rhombohedral AlB₆As₇ (space group R3, No. 146) by PET-OMat-S (machine-learned potential) => C44 84.73 GPa, Poisson's ratio (Hill) 0.179, estimated Vickers hardness (empirical correlation) 14.11 GPa, polycrystalline longitudinal sound velocity 7.049 km s⁻¹, polycrystalline shear wave velocity 4.410 km s⁻¹, θD from elastic constants 583.7 K
C2H6Mg (space group P21/c) by HSE06+D3(BJ) => electron effective mass m* 0.44 m_0
orthorhombic YIrGe₂ (space group Cmcm, No. 63), on the lattice of YCoGe2 by GGA-PBEsol => mean NN distance 2.513 angstrom, average Ir-site bond length (5 nearest neighbors) 2.371 angstrom
tetragonal SrMn₃O₄ (space group P4/mmm, No. 123) by GGA-PBEsol => ΔEf -1.7 eV per atom
Hg4SSe3 (space group Pmm2) by GGA-PBEsol => cell volume per atom 28 A^3/atom
CoAl2 (space group I4/mmm) by r²SCAN => cell volume per atom 13 A^3/atom
LuScCu2O2Se2 (space group P4mm), at 20 GPa by TASK => calculated bandgap 2.3 eV
tetragonal CoRh₆Pt (space group P4/mmm, No. 123) by r²SCAN => ΔEf 0.0 eV per atom
trigonal Ga₂NSb (space group P3m1, No. 156), at 10 GPa by GGA-PBEsol => min. optical phonon freq. at Γ (imag. as negative) 35.16 cm^-1
tetragonal ZrMnGe (space group I4/mmm, No. 139), +1.5% uniaxial strain along [001] by SCAN (remark: doubtful) => total energy per atom referenced to zero strain 2.473 meV atom⁻¹, applied uniaxial stress (σ > 0 for tension) 3.049 GPa
tetragonal Ba₄Co₄SiGe₃ (space group I4mm, No. 107), -0.5% biaxial strain in the (001) plane by r²SCAN => cell length a 5.622 angstrom, unit-cell edge length c 20.35 angstrom, calculated density 5.325 g cm⁻³, mean NN distance 2.615 angstrom, minimum first-shell distance around Ge 2.323 angstrom, maximum first-shell Ge–neighbour separation r_max 2.323 angstrom
tetragonal YTiTaO₆ (space group P4₂nm, No. 102) by r²SCAN => cell volume per atom 12 A^3/atom